DFT results

[HSE06 hybrid DFT] Cl_i at the Y3Si5(0001)/Si(111) interface, 1.3×10¹⁴ per cm² (remark: another sort of site lies lower; a lone dopant may differ; an idealized interface; the same calculation in r2SCAN failed its lab check): energy change on moving from the main interface site to an interstitial site in the bulk of silicon = 3.08 eV, energy difference, interfacial interstitial minus principal interface site = 0.00 eV, energy change on moving from the main interface site to an interstitial site in the interior of Y3Si5 = 1.08 eV
[a dielectric-dependent hybrid with spin–orbit coupling] β-AlInxGa1−xO3 (x = 0.25)/β-(AlxGa1−x)2O3 (x = 0.25) heterojunction on β-Al0.5Ga1.5O3(−201) (remark: this method failed a lab check: barrier for holes): valence band step from β-Al0.5Ga1.5O3 to β-AlIn0.25Ga0.75O3 = 0.029 eV